At the r²SCAN level, Cl substituted for Si at the coincidence interface of tetragonal MoSi2(110) and the N-terminated wurtzite AlN(000-1) surface (energetically preferred site, 0.71 nm² of interface per solute atom, 4:9 surface cells matched at 0.1°, mismatch strain of -2.8% and -3.1% taken up by AlN) (remark: an idealized interface, with no sites tried inside the AlN) shows a shortest Cl-Mo distance from the solute of 2.43 Å, a shortest Cl-N distance from the solute of 2.54 Å, a shortest Cl-Si distance from the solute of 2.81 Å, a shortest Cl-Al distance from the solute of 3.10 Å, a Bader charge of the Cl solute of -0.60 e and a Voronoi volume of the Cl solute of 18.3 Å³.
At the RPBE ΔSCF on r²SCAN+rVV10 geometries level, a C atom (bonded to H, 2 C and Hf; one of 5 alike) of intact adsorbed HfCp2Cl2 on clean (0001) surface of ruthenium (adsorbed at an areal density of 0.99/nm²) (remark: not checked against measurements; partly dissociated, with a bond stretched by over 18%) shows a core-level C 1s binding-energy shift (relative to C bonded to H, 2 C and Hf in gaseous HfCp2Cl2, after adding the adsorbate-free surface's work function) of -1.14 eV.
According to HSE, a Ca_Ga-Sc_Ga pair in gallium mononitride (GaN) (charge 0, spin 1/2, about C1 symmetry, nucleus: Ga with 4 N at 1.93 to 1.95 Å, 3.36 Å from the atom with the most spin) (remark: the isotropic part lacks core polarization) has an isotropic ⁶⁹Ga hyperfine coupling a of -10.7 MHz and an axial ⁶⁹Ga hyperfine coupling b (A∥ = a + 2b) of 0.54 MHz.
At the detailed balance with unit sticking on RPBE//rev-vdW-DF2 level, surface-bound Al(CH2CHCH2)Cl2 on aluminum-terminated Ni2Al3(10-11) (remark: the same calculation in rev-vdW-DF2 missed its lab check on binding energies) shows a log10 of the desorption rate constant in s⁻¹ (200 °C) of 2.6, a log10 of the desorption rate constant in s⁻¹ (300 °C) of 5.5 and a log10 of the desorption rate constant in s⁻¹ (400 °C) of 7.5.
According to HSE, a B_In-H_i pair in indium monophosphide (InP) (charge 0, spin 1/2, about C3v symmetry, nucleus: In with 4 P at 2.55 to 2.56 Å, 6.29 Å from the atom with the most spin, mean of 3 alike) (remark: this charge is never the stable one; the isotropic part lacks core polarization) has an isotropic ¹¹⁵In hyperfine coupling a of 28.2 MHz and an axial ¹¹⁵In hyperfine coupling b (A∥ = a + 2b) of 3.01 MHz.
At the HSE level, Al on Ge's site next to N on O's site in alpha-quartz GeO2 [P3121] (charge 0, spin 1, about C1 symmetry, nucleus: O with 2 Ge at 1.74 Å, 3.05 Å from the atom with the most spin) shows a principal ¹⁷O hyperfine value (smallest in size) of -2.32 MHz, a principal ¹⁷O hyperfine value (middle in size) of -2.38 MHz, a principal ¹⁷O hyperfine value (largest in size) of -5.68 MHz and a core-polarization part of the isotropic ¹⁷O hyperfine coupling of 0.64 MHz.
At the HSE06-D3(BJ)//r²SCAN+rVV10 level, the etch step (*Ge)(*Si)SiF2 + H(g) → (*Ge)SiHF2 + *Si• (H• breaking the Si-Si back bond; once the site has reacted with 1 F2) on (2×1) Si0.5Ge0.5(100) with one fluorine atom chemisorbed on each atom of the surface dimers (at a site with one Si that starts bonded to F at 1.59, F at 1.59, Si at 2.34 and Ge at 2.38 Å, whose 2.34 Å bond breaks, 1.22 nm² cell) (remark: not checked against measurements; one random arrangement of the alloy) shows a reaction energy (from the separated reactants to the product) of -1.26 eV.
At the r²SCAN level, Ca on C's site in C [Fd-3m] (neutral) (remark: rough, as its electronic state depends on the k-points) shows a distance from Ca to C (the 2 nearest C) of 1.84 Å and a distance from Ca to C (the 3rd to 4th nearest C) of 2.06 Å.
At the PBEsol on HSE06 geometries level, S_C in 4H-carborundum [#186] (4H polytype, charge +1, spin 1/2, on the hexagonal site of C, about Cs symmetry, nucleus: Si with 4 C at 1.87 to 1.89 Å, 3.12 Å from the atom with the most spin, mean of 2 alike) (remark: rough, as it's sensitive to the k-mesh; the isotropic part lacks core polarization) shows an isotropic ²⁹Si hyperfine coupling a of -22.9 MHz and an axial ²⁹Si hyperfine coupling b (A∥ = a + 2b) of -1.32 MHz.
At the rev-vdW-DF2 level, a single Au adatom on α-cristobalite SiO2(101) with 2.4 OSiMe3 and 2.4 OH per nm² (not reacted with the substrate) (remark: the same calculation in r2SCAN+rVV10 missed its lab check; may include a change of the surface itself; an atom lies within the surface) shows a binding energy against the free atom (positive if bound) of 0.46 eV.
According to HSE, a Cl_S-H_i pair in 2H-tungsten(IV) sulfide [#194] (2H, expt. lattice constants, q = -1, Cs defect symmetry) has a mean distance from H to 2 W neighbours (for the defect's H) of 1.813 Å.
At the DD-r²SCAN level, a Hf_La-H_i pair in hexagonal lanthanum sesquioxide [#164] (minimum-energy configuration at every charge state) (remark: not checked against measurements) shows a transition level above valence band (+2/0) of 3.78 eV, a pressure coefficient of the transition level's height above the valence band (+2/0) of -7 meV/GPa and a pressure coefficient of the transition level's depth below the conduction band (+2/0) of 10 meV/GPa.
At the r²SCAN level, a Ga atom (bonded to 4 O; 3.21 Å from the defect) at an O vacancy (charge +2; the missing O was bonded to 3 Ga; nearest metals Ga at 1.6 Å, Ga at 2.3 Å, Ga at 3.0 Å, Ga at 3.2 Å and Ga at 3.3 Å) in a-InGaZnO (In:Ga:Zn = 1:4:1) (remark: not checked against measurements; a learned potential made the glass; includes a lasting rearrangement of the glass; without the cell's charged background, about 0.2 eV higher per unit of positive charge; with the core hole its sign may differ) shows an initial-state Ga 1s binding-energy shift (relative to its element's mean in the defect-free film) of 0.32 eV and an initial-state Ga 1s binding-energy shift (relative to the same atom without the defect) of -0.08 eV.
According to transition-state theory on PBEsol, an isolated Mn adatom at the A-type step (square microfacet) of Hf(0001) (remark: the same calculation in r2SCAN+rVV10 missed its lab check on barriers; a lower route may have been missed; functionals disagree on its spin) has a rate per path of hopping along the step's foot (25 °C) of 91 s⁻¹, a rate per path of hopping along the step's foot (100 °C) of 15000 s⁻¹, a rate per path of hopping along the step's foot (250 °C) of 5.3e+06 s⁻¹ and a rate per path of hopping along the step's foot (400 °C) of 1.4e+08 s⁻¹.
At the G0W0@ωB97X-D3(BJ)//ωB97X-D3(BJ) level, gaseous BEt2 (name: diethylboron) (remark: not checked against measurements) shows a binding energy of occupied level 13 (counted from the highest, with levels of like energy grouped) of 21.0 eV and a binding energy of occupied level 14 (counted from the highest, with levels of like energy grouped) of 24.2 eV.
At the HSE06 on r²SCAN geometries level, a Zn atom (bonded to 4 O; 3.40 Å from the defect) at interstitial H (charge -1; as a hydroxyl; nearest metals Zn at 2.4 Å, Zn at 2.4 Å, Zn at 2.4 Å, Zn at 2.7 Å and Ga at 2.9 Å) in amorphous GaZnO_x (Ga/Zn = 1/2) (remark: such values missed their lab check; a learned potential made the glass; it may ionize in a larger cell; metals trap two of the electrons, and in HSE06 such forms are almost never as stable as charge +1; includes a lasting rearrangement of the glass) shows a quadrupole coupling C_Q of ⁶⁷Zn of 14.5 MHz.
According to HSE, a Si atom (bonded to 1 H at 1.51 Å, 1 O at 1.66 Å and 2 Si at 2.32 to 2.35 Å; bonded to the added H; 1.1 Å into the Si from the interface) at a regular Si-Si bond with added 2 H (charge +2; 0.6 Å into the Si from the interface) in a stack of Si4O5N2 on Si(001) (remark: one small model of the interface) has an intrinsic-atomic-orbital (IAO) charge of Si (ground state) of 0.67 e.
At the r²SCAN level, an In_Hf-S_O pair in baddeleyite-type hafnium(IV) oxide (charge state +1, at the O site coordinated by 3 Hf at 2.04–2.14 Å) (remark: such values missed their lab check) shows an initial-state O 1s binding-energy shift from the perfect crystal (one atom 3.5 Å from the defect's centre, the lower in value of 2 sorts there) of 0.11 eV, an initial-state O 1s binding-energy shift from the perfect crystal (one atom 3.5 Å from the defect's centre, the higher in value of 2 sorts there) of 0.26 eV, an initial-state O 1s binding-energy shift from the perfect crystal (one atom 3.8 Å from the defect's centre) of 0.20 eV, an initial-state O 1s binding-energy shift from the perfect crystal (one atom 4.5 Å from the defect's centre) of 0.40 eV, an initial-state O 1s binding-energy shift from the perfect crystal (one atom 4.8 Å from the defect's centre) of 0.47 eV and an initial-state O 1s binding-energy shift from the perfect crystal (one atom 4.9 Å from the defect's centre) of 0.43 eV.
According to RPBE//rev-vdW-DF2, Ni(CH2CHCH2)Cp adsorbed on Ni/Si-terminated NiSi(111) precovered with 3.5 CH3 per nm² (1.16 nm² cell) (remark: the same calculation in rev-vdW-DF2 missed its lab check on clean surfaces) has a formation energy (against Ni(CH2CHCH2)Cp(g)) of 0.59 eV and a change in adsorption energy from the clean surface (positive if weaker) of 1.16 eV.
At the rev-vdW-DF2 level, SiH2CH3* dissociation to SiHCH3* + H* at the (111) surface of platinum (remark: this method missed its lab check; no saddle was found on the path; a reactant or product has no intact minimum; further bonds break past the saddle) shows an energy of the proposed path's top above the adsorbed reactant of 0.00 eV.
At the r²SCAN+rVV10 level, the band of the C-O stretch of CO bonded to Mo (the 2nd highest in wavenumber of 3 such; one mode per cell) at the reacting site after the step Mo(CO)6 → Mo(CO)5* + CO* on bare W(110) (1.1 nm² cell) (remark: the product may have lower forms) shows a mean length of the stretching bonds of 1.142 Å and a Cartesian force constant between the bond's two atoms (along the bond) of 105.0 eV/Å².
At the HSE06 on r²SCAN geometries level, an In atom (bonded to 6 O; 3.54 Å from the defect) at an O vacancy holding one H (charge +1; as H on metal; the missing O was bonded to 2 In and 1 Ga; nearest metals Ga at 1.7 Å, In at 2.4 Å, In at 2.6 Å, In at 3.3 Å and In at 3.6 Å) in a-InGaZnO (In:Ga:Zn = 4:1:1) (remark: such values missed their lab check, which had only other elements; a learned potential made the glass) shows a quadrupole coupling C_Q of ¹¹⁵In of 95 MHz.
According to r²SCAN, a Zn atom (bonded to 5 O; 2.57 Å from the defect) at interstitial H (charge -1; as a hydroxyl; nearest metals Ga at 2.3 Å, Zn at 2.4 Å, Zn at 2.5 Å, Zn at 2.6 Å and In at 2.6 Å) in a-InGaZnO4 (cooling rate 3 K/ps) (remark: such values missed their lab check; a learned potential made the glass; it may ionize in a larger cell; metals trap two of the electrons, and in HSE06 such forms are almost never as stable as charge +1) has a quadrupole coupling C_Q of ⁶⁷Zn of -9.4 MHz and a field-gradient asymmetry η of 0.47.
At the GGA-PBEsol level, Cu migration by the vacancy mechanism in rock-salt TaC [Fm-3m] (path: the lowest for long-range travel, on Ta's site, paired with a vacancy of Ta) (remark: a rival form or path lies close; not checked against measurements) shows a migration volume (positive if pressure raises the barrier) of 7.0 Å³, a slope of the migration barrier with tensile biaxial strain in the (001) plane (minimum over orientations) of -263 meV/%, a slope of the migration barrier with tensile biaxial strain in the (001) plane (maximum over orientations) of -246 meV/%, a slope of the migration barrier with tensile strain under uniaxial stress along [100] (minimum over orientations) of -113 meV/% and a slope of the migration barrier with tensile strain under uniaxial stress along [100] (maximum over orientations) of -99 meV/%.
According to HSE06 on r²SCAN geometries, an In atom (bonded to 5 O; 3.21 Å from the defect) at interstitial H (charge -1; as H on metal; nearest metals Ga at 1.7 Å, In at 1.9 Å, In at 2.9 Å, In at 3.2 Å and Ga at 3.6 Å) in amorphous InGaO_x (In/Ga = 2/1) (remark: such values missed their lab check, which had only other elements; a learned potential made the glass; usually not the lowest form at this charge) has a quadrupole coupling C_Q of ¹¹⁵In of 278 MHz.
At the r²SCAN level, a Ga atom (with a share of the trapped electrons; neighbours O at 1.83, 1.91 and 1.94 Å; nearest metal Ga at 2.43 Å; 2.36 Å from the defect) at an O vacancy holding one H (charge -1; as H on metal; the missing O was bonded to 2 In and 1 Ga; nearest metals In at 1.6 Å, Ga at 2.4 Å, In at 2.4 Å, Ga at 2.8 Å and Zn at 3.1 Å) in a-InGaZnO (In:Ga:Zn = 2:3:1) (remark: such values missed their lab check; a learned potential made the glass; metals trap two of the electrons, and in HSE06 such forms are almost never as stable as charge +1) shows a quadrupole coupling C_Q of ⁷¹Ga of -17.2 MHz and a field-gradient asymmetry η of 0.40.
At the r²SCAN level, an O atom (bonded to 2 Ga and 1 Zn; 3.05 Å from the defect) at an O vacancy (charge 0; the missing O was bonded to 1 Ga and 3 Zn; nearest metals Zn at 1.6 Å, Zn at 1.6 Å, Zn at 1.9 Å, Ga at 2.2 Å and Ga at 3.2 Å) in amorphous GaZnO_x (Ga/Zn = 1/1) (remark: not checked against measurements; a learned potential made the glass; with the core hole its sign may differ) shows an initial-state O 1s binding-energy shift (relative to its element's mean in the defect-free film) of -0.63 eV and an initial-state O 1s binding-energy shift (relative to the same atom without the defect) of 0.21 eV.
At the r²SCAN with HSE06 band edges + a hydrogenic model with r²SCAN's band mass level, Sn on Al's site in Ga3AlP4 [P-43m] (an ordered alloy) (remark: this method missed its lab check) shows a transition level above valence band (+1/0) of 2.25 eV and a transition level below conduction band (+1/0) of 0.04 eV.
At the transition-state theory with Eckart tunneling on CCSD(T)//ωB97X-D3(BJ) level, the gas-phase oxidative addition of H2S to MoCl4 to form MoH(SH)Cl4 (remark: the same calculation in ωB97M-V missed its lab check on rates; needs a change of spin, so may be far slower; another path, which needs no crossing of spins, may set the rate; may be far slower at low pressure; its basis overbinds saddles with such heavy atoms, so the barrier is probably too low) shows a log10 of the rate constant in cm³ molecule⁻¹ s⁻¹ (100 °C, singlet path, high-pressure limit) of -28.6, a log10 of the rate constant in cm³ molecule⁻¹ s⁻¹ (200 °C, singlet path, high-pressure limit) of -25.4, a log10 of the rate constant in cm³ molecule⁻¹ s⁻¹ (300 °C, singlet path, high-pressure limit) of -23.4 and a log10 of the rate constant in cm³ molecule⁻¹ s⁻¹ (400 °C, singlet path, high-pressure limit) of -21.9.
According to RPBE//r²SCAN+rVV10, the etch step (*N)2SiF2 + Cl(g) → (*N)SiClF2 + *N• (Cl• breaking the Si-N back bond, from the Si side; once the site has reacted with 1 HF) on amorphous Si3N4 with 4.3 F and 4.3 NH per nm² (site with one Si atom initially bonded to two F (1.58, 1.58 Å) and two N (1.73, 1.74 Å), 1.16 nm² surface cell) (remark: not checked against measurements; one patch of a glass that a learned potential made; one site of one small amorphous model; the surface is metastable, as it has a lower form; without the halogen atom's spin-orbit coupling) has an adsorption energy before reaction (negative if bound) of -0.52 eV and a reaction energy (from the separated reactants to the product, at the best site found) of -0.65 eV.
At the PBEsol on HSE06 geometries level, an Au_Si-Li_i pair in elemental silicon (Si) (charge 0, spin 1, about C3v symmetry, nucleus: Si with 4 Si at 2.35 to 2.36 Å, 3.84 Å from the atom with the most spin, mean of 6 alike) (remark: the ground state is unsure) shows a net spin on the atom (in its Voronoi cell) of 0.037 electrons.
At the LAK on r²SCAN geometries level, Nb-doped β-Ga2O3 (C2/m, 1.67% of Ga sites substituted, 6.3×10²⁰ cm⁻³) (neutral dopant in a periodic supercell, site coordinated by 6 O, undoped r2SCAN lattice parameters, C_s site symmetry, without SOC) (remark: not checked against measurements; dopant states pin the Fermi level, so the carrier count is an estimate) shows a shift of the valence band edge on doping (aligned at the host's cores) of -0.028 eV, a spectral weight kept by the valence band edge of 98 %, a share of the valence band edge on Nb of 0.0 %, a spin splitting of the valence band edge (minority minus majority) of 0.001 eV, a shift of the conduction band edge on doping (aligned at the host's cores) of 0.035 eV and a spectral weight kept by the conduction band edge of 97 %.